Simulation summary

With RPBE + a Boltzmann size-effect model, we obtain for fluorite-type AuIn₂ (orientation-averaged, single crystal, diffuse surface scattering (p = 0)) (remark: not checked against measurements; its bulk resistivity comes from a calculation that missed its lab check) an electrical resistivity as a 5 nm thin film at 295 K of 21.2 μΩ cm, an electrical resistivity as a 10 nm thin film at 295 K of 15.6 μΩ cm, an electrical resistivity as a 20 nm thin film at 295 K of 12.6 μΩ cm and an electrical resistivity as a 50 nm thin film at 295 K of 10.8 μΩ cm.
Calculations on L12 ZrRh3 in Pm-3m ((001) top surface, current along [100], single crystal with fully diffuse surfaces) with r2SCAN + a Boltzmann size-effect model (remark: not checked against measurements; its bulk resistivity comes from a calculation that missed its lab check) yield an electrical resistivity as a 5 nm thin film at 295 K of 17.7 μΩ cm, an electrical resistivity as a 10 nm thin film at 295 K of 14.9 μΩ cm and an electrical resistivity as a 20 nm thin film at 295 K of 13.3 μΩ cm.